DFT results

When the gas-phase abstraction Ir(EtCp)(chd) + H → Ir(cyclo[C(CH2CH2)CHCHCHCH])(chd) + H2 (chd: 1,3-cyclohexadiene) is calculated with ωB97M-V//ωB97X-D3(BJ) (remark: this method missed its lab check on transition metals' reaction enthalpies), the enthalpy change of the reaction at 298 K is -8.3 kJ/mol, the reaction free energy ΔG at 100 °C and 1 bar is -17.3 kJ/mol, the reaction free energy ΔG at 200 °C and 1 bar is -20.2 kJ/mol, the reaction free energy ΔG at 300 °C and 1 bar is -23.3 kJ/mol and the reaction free energy ΔG at 400 °C and 1 bar is -26.4 kJ/mol.
When the gas-phase reaction MoO2Br2 + Si(OH)(OSiH3)3 → MoO2(OH)Br + SiBr(OSiH3)3 (second reactant: a molecular model of a lone silanol; surface modeled: silica) is calculated with transition-state theory with Eckart tunneling on ωB97M-V//ωB97X-D3(BJ) (remark: not checked against measurements), the base-10 logarithm of the limiting high-pressure rate constant k∞ in cm³ molecule⁻¹ s⁻¹ at 100 °C is -28.1, the base-10 logarithm of the limiting high-pressure rate constant k∞ in cm³ molecule⁻¹ s⁻¹ at 200 °C is -25.8, the base-10 logarithm of the limiting high-pressure rate constant k∞ in cm³ molecule⁻¹ s⁻¹ at 300 °C is -24.3 and the base-10 logarithm of the limiting high-pressure rate constant k∞ in cm³ molecule⁻¹ s⁻¹ at 400 °C is -23.1.
When interstitial F in amorphous In-Zn oxide (In:Zn = 1:1) (at a site where it rests at charge -1 as a fluoride ion, with F bonded to In at 2.15 Å, Zn at 2.22 Å, Fermi level at the conduction band minimum, against ½F2) is calculated with HSE06 (relaxed in HSE06) (remark: a learned potential made the glass; not checked against measurements; one site in one model), the formation energy of the defect in the -1 charge state is -2.85 eV.
When the aqueous cleavage of the Ge-Ge bond of Ge(OH)2-Ge on an edge of a ten-atom cage cut from germanium and capped with H, as on a (100) face (a cluster model of germanium) by HF (3 further explicit waters, etchant at 1 mol/L, associative path) is calculated with LC-ωPBE-D3(BJ)/SMD//B3LYP-D4 (remark: this method missed its lab check), the G_rel of the reactant complex (RC) at 25 °C, with the infinitely separated reactants set to zero is 9.6 kJ/mol, the Gibbs free energy of the first transition state (Ge-F bond formation and 2 H transfers) relative to the separated reactants at 25 °C is 71.2 kJ/mol, the relative free energy ΔG of the adduct IM1 at 25 °C (separated reactants taken as zero) is 72.2 kJ/mol, the Gibbs free energy of TS2 (Ge–Ge bond cleavage) relative to the separated reactants at 25 °C is 142.3 kJ/mol, the G_rel of intermediate 2 after bond scission and attachment of a new group to the center (25 °C, reference: separated reactants) is 140.9 kJ/mol and the free-energy change for forming the third intermediate (cleaved bond, new group at the reaction centre) from the separated reactants at 25 °C is 148.0 kJ/mol.